First-principles data

With RPBE//r2SCAN+rVV10, we obtain for the reaction SiH2* → SiH* + H* (decomposition of an adsorbed fragment; the group's H moves to a surface Si atom that is bonded to its site) bridging neighbouring atoms of two dimers in one row (Si and Si) on otherwise clean (2×1)-Si(001) with a lone C atom right below the active site (in-plane supercell area 2.36 nm²) (remark: not checked against measurements; a state with two lone dangling bonds may have a lower, spin-polarized form) a net energy change on reaction, ΔE of -0.23 eV.
Calculations on the reaction [C5H9O2]* + HfCp(NMe2)3 → NMe2* + [C5H9O2]Hf(C5H5)(NMe2)2* (HfCp(NMe2)3 = (cyclopentadienyl)tris(dimethylamido)hafnium) at a full inhibitor layer of pivalic acid (bound by tBuCOOH + OH* → C5H9O2* + H2O; 3.3 per nm²), less one molecule per cell, on amorphous HfO2 with 6.7 OH per nm² (1.19 nm² cell) with r2SCAN+rVV10 (remark: not checked against measurements; a product has no bond to the surface, and might desorb; one patch of a glass that a learned potential made) yield a ΔE_rxn (separated reactants → adsorbed products) of -0.85 eV.
Calculations on a Zn atom (neighbours O at 1.96, 1.99 and 2.08 Å; H at 1.61 Å; nearest metal Zn at 2.89 Å; 1.61 Å from the defect) at an O vacancy holding one H (charge -1; as H on metal; the missing O was bonded to 1 In and 2 Zn; nearest metals Zn at 1.9 Å, Zn at 2.2 Å, In at 2.4 Å, In at 2.8 Å and Zn at 3.1 Å) in amorphous In-Ga-Zn oxide (In:Ga:Zn = 2:1:3) with r2SCAN ΔSCF (remark: not checked against measurements; a learned potential made the glass; it may ionize in a larger cell; metals trap two of the electrons, and in HSE06 such forms are almost never as stable as charge +1; without the cell's charged background, about 0.2 eV higher per unit of positive charge) yield a ΔBE(Zn 2p) relative to the Zn mean in the defect-free film of 0.32 eV.
Calculations on an In atom (bonded to 6 O at 2.10 to 2.31 Å) in amorphous oxide with a metal composition of In:Ga:Zn = 4:2:3 (defect-free, melt-quenched sample 1) with LAK on r2SCAN geometries (remark: such values missed their lab check, which had only other elements; a learned potential made the glass) yield a C_Q(¹¹⁵In) of 137 MHz.
With r2SCAN+rVV10, we obtain for a Pca2_1 ZrO2 (001) slab in vacuum (4 cation layers) (bulk P ∥ c, 2 H2O/face taken up in a 27 Å² cell, P+ and P− faces as cut) (remark: not checked against measurements; the film left that phase as it relaxed, and what it became depends on the search) a mean M–(μ_3-O) bond distance on the face with positive bound charge of 2.10 Å, a mean Bader charge of 3-coordinate oxygen at the positively polarised face of -1.31 e, an average cation–OH bond length for 2-fold coordinated OH on the positive polar surface of 2.21 Å and an average Bader charge qB of OH bridging 2 cations on the positively polarised face of -0.70 e.
Calculations on the etch reaction Cu(s) + 2 HCl(g) + TMEDA(g) → CuCl2(TMEDA)(g) + H2(g) (TMEDA = tetramethylethylenediamine) of bulk copper (Fm-3m) with RPBE//r2SCAN+rVV10 (remark: only r2SCAN+rVV10 has a lab check's verdict) yield an overall reaction energy per atom removed of 0.04 eV.
Calculations on the reaction [C5H7O2]* + Mo(PhEt)2 → [C5H7O2]Mo(PhEt)* + PhEt (Mo(PhEt)2 = bis(ethylbenzene)molybdenum) at a full inhibitor layer of acetylacetone (enol) (bound by Hacac → C5H7O2* + ½ H2; 2.7 per nm²) on bare W(110) (1.48 nm² cell, gas at 10 Pa) with transition-state theory on r2SCAN+rVV10 (remark: not checked against measurements; from a constrained structure, not a true saddle; the constraint may raise the top; with estimated vibrations) yield a log10(net TOF / s⁻¹) at 150 °C, without competing reactions of -35.0, a log10(net TOF / s⁻¹) at 250 °C, without competing reactions of -28.9 and a log10(net TOF / s⁻¹) at 350 °C, without competing reactions of -24.7.
Calculations on Te4Zr5 (#87) (structure optimized with r2SCAN) with r2SCAN + Boltzmann transport with a constant mean free path (remark: not checked against measurements) yield a three-axis average of the transverse orbital MR at a field-mean free path product of 100 T nm of 2.3 %, a three-axis average of the transverse orbital MR at a field-mean free path product of 1000 T nm of 64 %, an orbital LMR at B × MFP = 100 T nm (mean of three axes) of 1.2 % and an orbital LMR at B × MFP = 1000 T nm (mean of three axes) of 32 %.
Calculations on isolated K atom on a suspended pristine 1H-MoS2 monolayer with r2SCAN+rVV10 (remark: this method missed its lab check) yield a binding energy at the most stable site, relative to the free atom (positive = bound) of 1.94 eV, a penetration transition-state energy vs. free atom of 8.80 eV, a formation energy at the most stable site, referenced to bulk K of -1.02 eV and a relative energy of the pass-through transition state (zero: K atom in its bulk) of 9.72 eV.
Calculations on the gas-phase reaction Al(EtCp)(CH3)2 → AlH(CH3)2 + cyclo[C(CHCH3)CHCHCHCH] with PBE0-D3(BJ) (remark: the same calculation in ωB97M-V missed its lab check) yield a ΔHr(T = 298 K) of 189.1 kJ/mol and a molar reaction entropy at 298 K, 1 bar of 179 J/(mol K).
With B2GP-PLYP-D3(BJ)//ωB97X-D3(BJ), we obtain for the gas-phase ion-pair formation e⁻ + BCl(OMe) → B(OMe)⁺ + Cl⁻ + e⁻ (remark: not checked against measurements) a thermodynamic threshold energy at 0 K of 8.48 eV.
Calculations on pristine Rh(111) (in-plane cell area 0.99 nm²) with r2SCAN+rVV10 (remark: r2SCAN+rVV10's magnetism here may be an artefact) yield an electron work function of 5.22 eV.
With DFT-r2SCAN, we obtain for P at the (10-11)[1-210] symmetric tilt grain boundary in hcp Ru (substituting for Ru, 7.6 solute atoms per nm²) a minimum P-Ru distance of 2.42 Å, a shortest P–P interatomic distance of 2.70 Å, a phosphorus solute charge by Bader partitioning of -0.21 e and a normal expansion relative to the clean grain boundary of -0.30 Å.
With LDA on r2SCAN+rVV10 geometries, we obtain for Y in place of Hf paired with a vacancy of O at the 180° domain wall on (110) in polar orthorhombic (Pca21) HfO2 (with the tetragonal pattern reversed and the polar layers in register, charge +1, defect at (0, 0, 0) and (0.25, -0.25, 0.25) of the non-polar parent's cell, 3-fold O site, one defect per 73 Å² of wall) (remark: not checked against measurements; uncorrected for its images' field, which can attract the wall) a defect–domain-wall binding energy (positive = attractive) of 1.000 eV and an absolute energy difference between the two domains of 0.000 eV.
With optB88-vdW//rev-vdW-DF2, we obtain for the reaction CCCC* → 2 C2* on Mo(321) (remark: the same calculation in rev-vdW-DF2 missed its lab check) a forward activation barrier from the adsorbed reactant of 0.20 eV.
With DFT-r2SCAN, we obtain for an O atom (bonded to 3 Ga and 1 Zn; to 2 Ga and 1 Zn without the defect; 2.57 Å from the defect) at an O vacancy holding one H (charge +1; as H on metal; the missing O was bonded to 1 Ga and 2 Zn; nearest metals Zn at 1.9 Å, Zn at 2.1 Å, Ga at 2.1 Å, Zn at 2.8 Å and In at 3.3 Å) in amorphous InGaZnO4 (remark: such values missed their lab check; a learned potential made the glass; includes a lasting rearrangement of the glass) a ¹⁷O quadrupolar coupling constant C_Q of 2.57 MHz and an electric field gradient asymmetry parameter of 0.66.
Calculations on a surface Si atom (bonded to 3 O, and to Cl of the adsorbate; 0.9 Å below the adsorbate-free surface's top heavy atom) beside reacted TaCl5 (inserted into a surface Si-O bond) on amorphous SiO2 after drying, with 1.4 free OH/nm² and exposed, strained Si centers (areal coverage of 0.69 per square nanometer) with r2SCAN+rVV10 (remark: one small patch, and a learned potential made the glass; the surface is metastable, as it has a lower form; other products may be lower) yield a distance from Si to its nearest bonded O neighbour of 1.61 Å, a maximum Si–O bond length of 1.63 Å and a r(Si_surf–Cl_ads) of 2.08 Å.
With CCSD(T)//ωB97X-D3(BJ), we obtain for the reaction MoO2Br2(g) + e⁻ → MoOBr2⁻(g) + O(g) (remark: not checked against measurements; some of this molecule's thresholds have a large triples correction) a thermodynamic threshold energy at 0 K of 3.91 eV.
With r2SCAN+rVV10, we obtain for the reaction Hf(HCOO)* + 3 F* → Hf vacancy + HfF3(HCOO)(g) at a top Hf atom (originally bonded to 6 F) on HfF4 in the amorphous phase (1.39 nm² slab cell) (remark: not checked against measurements; one site of one small amorphous model) a desorption energy (E_des) of the etch product of 3.55 eV.
With DFT-r2SCAN, we obtain for an O atom (bonded to 2 In, 1 Ga and 1 Zn; 3.97 Å from the defect) at an O vacancy (charge 0; the missing O was bonded to 1 In and 2 Ga; nearest metals Ga at 1.6 Å, In at 1.7 Å, Ga at 2.4 Å, Zn at 2.6 Å and In at 3.4 Å) in amorphous oxide with a metal composition of In:Ga:Zn = 3:1:1 (remark: not checked against measurements; a learned potential made the glass; with the core hole its sign may differ) an O 1s binding energy shift in the initial-state approximation, relative to the O mean in the pristine film of 0.71 eV and an initial-state O 1s core-level binding energy shift relative to the same atom in the defect-free structure of -0.11 eV.
Calculations on SiH3SiHSiH3* on the Si-terminated RhSi(011) surface (MnP structure type, axes b < a < c) with RPBE//rev-vdW-DF2 (remark: the same calculation in rev-vdW-DF2 missed its lab check; an adsorbate has partly split) yield a formation energy relative to SiH4(g) and H2(g) of -0.58 eV.
With HSE06 on r2SCAN geometries, we obtain for an O atom (bonded to 2 In and 1 Ga at 1.94 to 2.14 Å) in amorphous indium gallium oxide with an atomic In:Ga ratio of 2:1 (defect-free, melt-quenched sample 1) (remark: such values missed their lab check; a learned potential made the glass) a ¹⁷O quadrupolar coupling constant C_Q of 4.27 MHz.
With DFT-r2SCAN, we obtain for hydrogen interstitial defect in amorphous In-Ga-Zn oxide of metal composition In:Ga:Zn = 4:1:1 (charge state -1, H bonded to two In atoms (1.83 and 2.01 Å), closest O 2.30 Å away from H) (remark: a learned potential made the glass; this method's wavenumbers just missed their lab check) a highest harmonic vibrational frequency of H of 1430 cm-1 and a QTAIM charge of H of -0.43 e.
Calculations on glide on (10-11) with slip vector 1/3[-12-10] in beryllium (Be) (#194) with RPBE on r2SCAN geometries (remark: not checked against measurements) yield an unstable stacking energy, atoms relaxed laterally as well as along the fault normal of 1492 mJ/m².
With r2SCAN+SOC + Boltzmann transport with a constant mean free path, we obtain for BaLi2Si (#59) (r2SCAN-relaxed structure, a < c < b) (remark: not checked against measurements; its Fermi surface is small, so slight doping could change this greatly) a three-axis average of the transverse orbital MR at a field-mean free path product of 100 T nm of 1.9 %, a three-axis average of the transverse orbital MR at a field-mean free path product of 1000 T nm of 94 %, an orbital LMR at B × MFP = 100 T nm (mean of three axes) of 0.20 % and an orbital LMR at B × MFP = 1000 T nm (mean of three axes) of 1.9 %.
With r2SCAN+rVV10, we obtain for the reaction O-[C4H12NSi]* + MoCl5 → O-MoCl4* + [C4H12NSi]Cl at a full inhibitor layer of bis(dimethylamino)dimethylsilane (bound by SiMe2(NMe2)2 + H* → SiC4H12N* + C2H7N; 1.8 per nm²) on amorphous Al2O3 with 7.2×10¹⁴ OH/cm² (in-plane cell area 1.11 nm²) (remark: an unconfirmed saddle; one patch of a glass that a learned potential made; other bonds change too; the slab has a lower form) a reacting Si-Cl distance at the transition state of 2.35 Å, a reacting Mo-O distance at the transition state of 1.75 Å, a reacting Si-O distance at the transition state of 1.97 Å and a reacting Mo-Cl distance at the transition state of 2.58 Å.
With BEEF-vdW on rescaled rev-vdW-DF2 geometries, we obtain for outward hopping of atomic N at the Ir(111) facet (N areal density 1.7 nm⁻², from the energetically preferred site 2.15–4.3 Å below the surface to that in the top 2.15 Å) a zero-point-exclusive overall barrier height of 2.20 eV.
Calculations on one triplet O2 molecule in a-SiCN:H (39 at.% H, Si36N22C28H54) (at the bottleneck of one simulation cell, centered 2.04 Å from the nearest atom of the unperturbed glass, shortest guest–host contact O···H 2.20 Å) with rev-vdW-DF2 on r2SCAN+rVV10 geometries (remark: not checked against measurements; the glass is a bond-switching model; the search can miss sites where the gas takes an electron or reacts) yield an overall permeation barrier along the optimal minimum-energy path (MEP) through the glass, referenced to the isolated gas species of 0.30 eV and an ETS − E_min for diffusion (TS: highest point of the easiest path through the glass, min: lowest-energy site) of 0.48 eV.
With DFT-r2SCAN, we obtain for a vacancy of Hf next to a vacancy of O in HfSiO4 (I41/amd) (charge -2) (remark: such values missed their lab check, which had only other elements; the frozen core may make Hf's shifts 10 to 20% too large) a Hf 4f EB(defective) − EB(pristine) in the initial-state picture for an atom 2.9 Å from the defect centre of -0.46 eV.
With r2SCAN + Boltzmann transport with a constant relaxation time, we obtain for Li2CuSn (F-43m) (r2SCAN structure) (remark: this method missed its lab check on Hall coefficients for a constant mean free path) an ordinary RH (295 K, B → 0) of 1.84 ×10⁻¹⁰ m³/C.
With rev-vdW-DF2//r2SCAN+rVV10, we obtain for SiMe3(NMe2) adsorbed on β-Si3N4(0001) with 6.0 OH and 6.0 NH per nm² (not dissociated, surface concentration 0.67E14 cm-2) (remark: not checked against measurements; the surface is metastable, as it has a lower form) an adsorption energy (negative if bound) of -0.92 eV.
Calculations on interstitial Zn in zinc-blende AlAs (F-43m) (charge +2, no free-carrier scattering, 1e20 defects/cm³) with HSE06 (partly with r2SCAN force constants) + T-matrix and Boltzmann transport (remark: the same calculation in r2SCAN missed its lab check on dopants that give free carriers; the defect's scattering is probably a little low) yield a κL reduction at 300 K of 62 % and an increase in thermal resistivity at 300 K of 16 m K/kW.